DFT results

- hexagonal S₂Te₂WZr (space group P6̄m2, No. 187): LDA DOS within ~0.2 eV of EF 0.546 states/eV per atom
- monoclinic IrNiPt₂Si₄ (space group Pm, No. 6), +3% [001] uniaxial strain, lateral dimensions fixed: PBE DOS within ~0.2 eV of EF 0.277 states/eV per atom, E_strained − E_unstrained 11.18 meV/atom, axial stress under uniaxial loading (tensile positive) 8.027 GPa
- trigonal Co₂GeNi₂Si (space group P3m1, No. 156): PBEsol DOS within ~0.2 eV of EF 0.750 states/eV per atom, spin polarization near EF -7.07 %, largest atomic spin magnetic moment 0.090 μ_B
- fcc elemental silver: r2SCAN+D3(BJ) DOS within ~0.2 eV of EF 0.253 states/eV per atom, ⟨vF⟩ 14.84 10⁵ m/s, shear modulus (VRH average) 33.77 GPa, modulus of elasticity (Hill average) 92.26 GPa, single-crystal elastic constant C11 138.2 GPa, single-crystal elastic constant C12 103.0 GPa; vs measured: shear modulus 30.3 GPa (fcc), Young's modulus 75 GPa (293 K), C11 124 GPa (A1, single crystal, 298 K, adiabatic), C12 90.7 GPa (fcc, single crystal, 298 K)
- orthorhombic AuSbSn₈ (space group C222, No. 21), +1.5% equibiaxial strain in (001): r2SCAN+rVV10 DOS within ~0.2 eV of EF 0.459 states/eV per atom
- NbCoAl2 (space group I-4m2): PBEsol DOS within ~0.2 eV of EF 0.766 states/eV per atom, ⟨vF⟩ 2.691 10⁵ m/s
- δ-AuSn (space group P6₃/mmc, No. 194): PBE DOS within ~0.2 eV of EF 0.334 states/eV per atom, ⟨vF⟩ 11.31 10⁵ m/s, intraband plasma frequency ωp (isotropic average) 7.185 eV, ħω_p,ab 7.415 eV, c-axis unscreened plasma energy 6.701 eV, orientationally averaged ρλ figure of merit 11.32 10⁻¹⁶ Ω m²
- β-tin-type indium(III) antimonide: r2SCAN DOS within ~0.2 eV of EF 0.389 states/eV per atom, ⟨vF⟩ 12.43 10⁵ m/s